Simulation summary

At the HSE06 level, yttrium hypocarbide electride [No. 166] (+1.6% biaxial strain in (0001), no Poisson relaxation) shows a calculated E_gap of 0.00 eV. Experiment gives unstrained Y2C (R-3m) a band gap of 0 eV (metallic, no gap).
At the mTASK level, Cd4S2SeTe [P-4m2] shows a calculated E_gap of 2.06 eV.
At the HSE06 level, C1 N3 Ta2 Ti2 [No. 6] (lattice fixed to that of Ta₂W₂CN₃) shows a calculated E_gap of 0.00 eV.
According to HSE06, N2 Se1 Zr2 [No. 194] ((0001) biaxial strain, ε = +1%) has a calculated E_gap of 1.16 eV.
According to PBEsol, chalcopyrite AIS (+4.5% [100]/[001] shear strain) has a calculated E_gap of 0.24 eV. As measured, unstrained AgInS2 (chalcopyrite, I-42d) has a band gap of 1.9 eV.
At the HISS level, Ir1 Y1 [No. 194] (remark: doubtful: it relaxed to a cell whose proportions differ from the given one's by over 8%) shows a calculated E_gap of 0.00 eV.
At the WC level, Al8 Pd1 Ti2 [No. 123] shows a calculated E_gap of 0.00 eV.
At the HSE06 level, ZrV3B8 [P6/mmm] shows a calculated E_gap of 0.00 eV.
At the r2SCAN+D3(BJ) level, Bi1 Sb2 Sc1 Se2 Te4 [No. 6] shows a calculated E_gap of 0.84 eV.
At the GW (G₀W₀@HSE06) level, Ga1 K2 Se6 Tl1 [No. 8] shows a calculated E_gap of 0.85 eV.
At the HSE06 level, ordered Sc₀.₅Al₀.₅N [No. 160] (at a pressure of 12 GPa) shows a calculated E_gap of 4.24 eV.
According to HSE06, Bi1 O8 Sb1 V2 [No. 3] ((100) biaxial strain, ε = +1.5%) has a calculated E_gap of 3.62 eV.
At the HSE06 level, layered lithium cobaltate (ε_[1-100] = +2.4%, uniaxial) shows a calculated E_gap of 4.13 eV.
According to LC-ωPBE, Ca2 I1 In1 O6 [No. 146] has a calculated E_gap of 7.90 eV.
At the HSE06 level, Ga1 In1 S6 Zn3 [No. 160] (remark: doubtful: the cells may differ in a second way, such as a distortion that only some of them made, so their differences needn't come from the stated change) shows a calculated E_gap of 0.56 eV. Experiment gives Ga1 In1 S6 Zn3 (phase not stated) a band gap of 3.26 eV.
According to HSE06, ordered Cs₂ZnSn₀.₅Si₀.₅ [No. 38] has a calculated E_gap of 0.89 eV.